DFT results

| Crystal | Space group | Functional | Bulk modulus [GPa] |
|---|---|---|---|
| tetragonal barium tetrafluorobromate (BaBr2F8) | I-4, No. 82 | r²SCAN | 21 |
| orthorhombic calcium yttrium germanide (Ca5YGe3) | Imm2, No. 44 | GGA-PBEsol | 42 |